Computed values

compound	symmetry	system	functional	remark	result
the reaction cyclo[CCH2CH2CHCCHCH2CH]* + O* → cyclo[CCHCH2CHCCHCH2CH]* + OH* on Pt(111)	-	-	harmonic transition-state theory on rev-vdW-DF2	this method missed its lab check on barriers	lg(k$_f$/s⁻¹) at 200 °C, site-normalised, unit coverages -0.1; lg(k$_f$/s⁻¹) at 300 °C, site-normalised, unit coverages 2.3; lg(k$_f$/s⁻¹) at 400 °C, site-normalised, unit coverages 3.9; log10 of the reverse reaction rate per site in s⁻¹ at unit coverages and 300 °C 1.5
pristine wurtzite ZnO(10$\bar{1}$0)	-	O atom (in C3H7O; bonded to C, and to 2 Zn of the surface) of the adsorbed product of the step Ti(OiPr)4 → Ti(OiPr)3* + OiPr*, coverage 0.75 per nm²	HSE06 ΔSCF on r²SCAN+rVV10 geometries	its lab check passed, but had no case like this; the product may have lower forms	O 1s BE (vs. E$_{vac}$ of the adsorbate-free surface, one-point calibration to experiment) 535.61 eV; O 1s binding energy shift relative to the substrate peak 0.24 eV
(0001) face of beta-Si$_3$N$_4$ carrying 6.0 NH$_2$ sites and 6.0 NH sites per nm²	-	band of the symmetric N-H stretch of weakly hydrogen-bonded NH2 bonded to Hf and Si (one mode per cell) at the reacting site before the step N-Hf(NH2)(NMe2)2* + NH3 → N-Hf(NH2)2(NMe2)* + HNMe2 (earlier: Hf(NMe2)4 binds at N-H and loses NMe2 as HNMe2, then NH3 replaces the grafted group's NMe2 with NH2, releasing HNMe2), 1.5 nm² cell	rev-vdW-DF2	not checked against measurements	infrared intensity I$_⊥$ (per cell, field perpendicular to the surface plane) 0.1 km/mol
O interstitial near the amorphous HfO$_2$/amorphous SiO$_2$ interface	-	1.3 Å into the amorphous HfO2 from interface 1, bonded to 3 Hf at charge +1, bonded to 1 Hf + 1 Si at charge -2	TASK	one site in one model; includes a wider rearrangement of the stack; the defect moves or rebonds away from this site; not converged with the cell's size; its depth differs with its charge; the same calculation in HSE06 missed its lab check	effective correlation energy U (negative for negative-U behavior), charge state 0 1.36 eV; effective correlation energy U (negative for negative-U behavior), charge state -1 -0.56 eV
cubic Sc2O3	Ia-3	Mg on Sc's site next to a vacancy of O, charge +1, on the Sc site with 6 O at 2.08 to 2.16 Å	r2SCAN	such values missed their lab check, which had only other elements	initial-state Sc 2p core-level binding energy shift relative to the pristine crystal for an atom 4.5 Å from the defect center 0.35 eV; initial-state Sc 2p core-level binding energy shift relative to the pristine crystal for an atom 5.1 Å from the defect center 0.43 eV
(0001) face of low quartz (SiO$_2$), initially adsorbate-free and closed by Si–O–Si linkages, with HBr adsorbed to an areal density of 7.0 nm⁻²	-	removal of one surface atom as H2O(g), 1.44 nm² cell	HSE06//r²SCAN+rVV10	not checked against measurements; a rebuilt layer, which a real surface needn't reach; an upper bound	removal energy of the most easily removed site found, with surface species providing any ligands 0.71 eV
interstitial La in amorphous TaC	-	relaxed from the largest voids, mean over sites	PBEsol on r²SCAN geometries	the same calculation in r2SCAN missed its lab check; a learned potential made the glass; some hops end in hardly any well; the glass settled further at some sites; other atoms move most in some hops; some hops don't start from their lowest state; single hops understate the barrier to diffusion	activation energy of the lowest-barrier elementary jump 2.21 eV
amorphous HfO2 on amorphous InGaZnO4	-	Hf atom (bonded to 6 O at 2.01 to 2.16 Å; 4.0 Å from the defect's centre; 4.3 Å into the amorphous HfO2 from the interface) at interstitial O (charge -2; 5.8 Å into the amorphous HfO2 from the interface) in a stack	HSE06 ΔSCF	atoms' shifts narrowly missed their lab check; one small model of the interface; includes a wider rearrangement of the stack; atoms move off their sites; the frozen core made Hf's shifts 21% too large in test molecules	XPS binding-energy shift of Hf 4f from the same atom's defect-free value -0.67 eV
MoSi2	I4/mmm	cleavage through a sheet of F on Si sites in the (001) plane, C11b structure, 2.44 F per nm² or 1 per 4 primitive cells of the plane, neutral cell, cut between atomic planes 1.33 Å apart, with Si outermost on both sides	r2SCAN	-	rigid-body separation energy E$_{sep}$ at a crack opening of 0.25 Å 0.364 J m-2; rigid-body separation energy E$_{sep}$ at a crack opening of 0.45 Å 0.926 J m-2; rigid-body separation energy E$_{sep}$ at a crack opening of 0.52 Å 1.138 J m-2; rigid-body separation energy E$_{sep}$ at a crack opening of 0.65 Å 1.528 J m-2; rigid-body separation energy E$_{sep}$ at a crack opening of 0.9 Å 2.218 J m-2; rigid-body separation energy E$_{sep}$ at a crack opening of 1.4 Å 3.211 J m-2
first intermediate in the aqueous cleavage of the Ge-O bond of Ge(OH)F2-OSiH3 (a cluster model of SiGe's oxide) by OH⁻	-	3 further explicit waters, etchant at 1 mol/L, associative path; at this point: adduct	B3LYP-D4/C-PCM	-	Ge–O distance to the leaving group 1.790 angstrom
amorphous GaZnO_x (Ga/Zn = 1/5)	-	Zn atom (bonded to 4 O; 3.77 Å from the defect) at interstitial H (charge -1; as H on metal; nearest metals Zn at 1.6 Å, Zn at 1.8 Å, Zn at 3.0 Å, Zn at 3.0 Å and Zn at 3.2 Å)	LAK on r²SCAN geometries	such values missed their lab check; a learned potential made the glass; usually not the lowest form at this charge	nuclear quadrupole coupling constant C_Q of ⁶⁷Zn -16.7 MHz
first intermediate in the aqueous cleavage of the Si-O bond of SiF3-OSi(OH)3 (a cluster model of SiO2) by acetic acid	-	3 further explicit waters, etchant at 1 mol/L, associative path; at this point: adduct	B3LYP-D4/C-PCM	-	Si–O distance to the leaving group 1.621 angstrom
pristine (110) surface of rutile SnO$_2$	-	ordered monolayer of the carboxylic acid C3H6O2 (R-COOH → RCOO* + H*, R = ethyl, H* on a surface anion), 3.11 molecules per nm², 2 per cell	rev-vdW-DF2	sensitive to the slab's thickness	average number of bonds to the surface 1.5 per molecule; mean O_ads–Sn_surf bond length 2.16 angstrom
reaction MoCp(CO)2(NO)* → Mo(CO)2(NO)* + (Cp)* on Mo(110) precovered with 6.8 O per nm²	-	1.75 nm² cell	r²SCAN+rVV10//rev-vdW-DF2	the same calculation in rev-vdW-DF2 missed its lab check on clean surfaces' barriers; DFT didn't follow the whole path; the saddle is mainly another motion than the bond's breaking; the clean surface's value is doubtful	ΔE$_{TS}$ relative to the clean surface (gas-phase reference for both) 1.46 eV
polar orthorhombic (Pca21) HfO2 with Mg on 3.12% of the cation sites and compensating vacancies on 1.56% of the O sites	-	(001) film at +2% biaxial strain, one quasi-random Hf31MgO63 cell, uniform polarization reversal with oxygen crossing the cation planes, through Pbcm	HSE06 on r²SCAN+rVV10 geometries	not checked against measurements	polarisation switching barrier 197.6 meV per formula unit
amorphous InZnO_x (In/Zn = 5/1)	-	In atom (bonded to 6 O; 3.54 Å from the defect) at an O vacancy holding one H (charge +1; as H on metal; the missing O was bonded to 4 In; nearest metals In at 2.1 Å, In at 2.2 Å, In at 2.2 Å, In at 2.4 Å and In at 3.8 Å)	r2SCAN	not checked against measurements; a learned potential made the glass; includes a lasting rearrangement of the glass; without the cell's charged background, about 0.2 eV higher per unit of positive charge; with the core hole its sign may differ	initial-state In 1s core-level binding energy shift relative to the In average in the defect-free film -0.22 eV; initial-state contribution to the In 1s binding energy shift, referenced to the same atom with no defect present -0.12 eV
an O vacancy with added SH near the interface of amorphous SiO2 on amorphous InGaZnO4	-	1.3 Å into the amorphous InGaZnO4 from interface 1	HISS	one site in one model; a metastable level in HSE06; the passivant doesn't stay bonded at the defect; includes a wider rearrangement of the stack; the same calculation in HSE06 missed its lab check	E(+2/+1) − E$_V$, with E$_V$ of amorphous InGaZnO$_4$ 1.46 eV
hydroxylated monoclinic HfO$_2$ (001) with a bridging OH density of 7.6 nm⁻²	-	reaction O-AlEt2* + H2O → O-AlEt(OH)* + C2H6 (co-reactant's ligand exchange; following O-H* + AlEt3 → O-AlEt2* + C2H6; the grafted Al is bonded to two O of the surface), 1.06 nm² cell	transition-state theory on r²SCAN+rVV10	this method missed its lab check on barriers; the barrier may be largely the molecule's release from another site	log10 of the gas-surface reaction rate per available site (s⁻¹) at a reactant partial pressure of 1 Torr and 300 °C 4.5; log10 of the gas-surface reaction rate per available site (s⁻¹) at a reactant partial pressure of 1 Torr and 400 °C 4.0; log10 of the rate constant (s⁻¹) for reaction from the adsorbed state at 100 °C 3.6; log10 of the rate constant (s⁻¹) for reaction from the adsorbed state at 200 °C 5.3; log10 of the rate constant (s⁻¹) for reaction from the adsorbed state at 300 °C 6.4; log10 of the rate constant (s⁻¹) for reaction from the adsorbed state at 400 °C 7.1
O diffusion along the coincidence interface of Ru(0001) with Si-terminated 3C-SiC(111)	-	matched at 4:3 surface cells, rotated by 30°, SiC strained by 1.4% and 1.4%	RPBE	the same calculation in r2SCAN missed its lab check; an idealized interface	segregation energy from the Ru lattice interior, most stable bulk site as reference (negative = stable segregation) -2.59 eV
H-terminated Si$_{0.5}$Ge$_{0.5}$(100)-(2×1) (one H per dimer atom)	-	band of the antisymmetric deformation of CH3 bonded to N (the lower in wavenumber of 2 such; 2 modes per cell) at the reacting site after the step Si-H* + Hf(NEtMe)4 → Si-Hf(NEtMe)3* + HNEtMe, 1.2 nm² cell	r²SCAN+rVV10	one random arrangement of the alloy; the product may have lower forms	lowest harmonic frequency in the band 1421 cm^-1; harmonic vibrational frequency of the band's highest mode 1444 cm^-1
amorphous Ga-Zn oxide (Ga:Zn = 1:1)	-	interstitial H (charge 0; as H on metal; nearest metals Zn at 1.8 Å, Zn at 1.9 Å, Zn at 3.0 Å, Ga at 3.2 Å and Zn at 3.3 Å)	HSE06	not checked against measurements; a learned potential made the glass; the structure isn't a minimum in HSE06	energy relative to the average of the two neighboring charge states, positive if this configuration is never stable, with only the hydride counted at -1 2.24 eV
amorphous InGaZnO$_4$ with 6.9 OH groups/nm²	-	N atom (bonded to 2 C and Hf; N-C 1.45 Å, N-Hf 2.01 Å; one of 2 alike) of intact adsorbed Hf(NEtMe)4, coverage 0.43 per nm²	r²SCAN ΔSCF on r²SCAN+rVV10 geometries	its lab check passed, but had no case like this; one small patch, and a learned potential made the glass; the surface is metastable, as it has a lower form; at best metastable, as a reacted form is lower	N 1s BE (vs. E$_{vac}$ of the adsorbate-free surface, one-point calibration to experiment) 402.55 eV
Ru(chd)(CO)3 adsorbed on Ru/Si-terminated CsCl-type RuSi(110)	-	chd: 1,3-cyclohexadiene	detailed balance with unit sticking on r²SCAN+rVV10//rev-vdW-DF2	the same calculation in rev-vdW-DF2 missed its lab check on binding energies	desorption rate constant at 200 °C, log10(k/s⁻¹) -1.6; desorption rate constant at 300 °C, log10(k/s⁻¹) 2.0; desorption rate constant at 400 °C, log10(k/s⁻¹) 4.5
isolated Au adatom on the bare NiAl(110) surface	-	-	r²SCAN+rVV10	-	closest Al separation at the diffusion saddle point (lowest-barrier hop) 2.43 angstrom; transition-state height above the clean surface's topmost atom, for the lowest-barrier hop 1.87 angstrom; Bader charge at the transition state for the most favourable hop -0.69 e; adatom spin moment magnitude (Hirshfeld) at the lowest-barrier hopping saddle point 0.00 μ_B